formula; symmetry; case; functional; remark; electron affinity [eV]
Ag2Ga2SSe3; C2; (100)-oriented surface, 10.9 Å film; DFT (r2SCAN); -; 4.60
Rb2SiF6; Fm-3m; (110) surface, 11.9 Å film; PBEsol+D3(BJ); -; 1.34
BiGaO3; R-3; (11-20) surface, 10.3 Å film; DFT (PBEsol); -; 3.42
Sn2Ge3Se2Te3; R3m; (11-20)-oriented surface, 4.2 Å film; DFT (PBEsol); -; 3.95
zirconium dioxide; -; (001) thin film, about 8 Å thick; DFT (PBEsol); -; 3.31
magnesium ditelluride; Pnnm; (010)-oriented surface, 14.1 Å film; DFT-LDA; -; 4.35
ordered CdS0.5Se0.5; P3m1; (11-20)-oriented surface, 6.3 Å film; DFT (PBEsol); -; 4.08
Sb2STe2; -; two-dimensional crystal; DFT (r2SCAN); doubtful; 4.53
boron monoselenide; R3m; two-dimensional crystal, 4 layers; rev-vdW-DF2; doubtful; 3.39
ordered Rb0.8K0.2I; I4/mmm; (100)-oriented surface, 10.2 Å film; DFT (r2SCAN); -; 1.41
Te2As2Se; -; two-dimensional crystal; r2SCAN-L; -; 4.10
BaSrCdAs2 (barium strontium cadmium arsenide); Cmc21; (100)-oriented surface, 4.5 Å film; DFT (r2SCAN); -; 1.46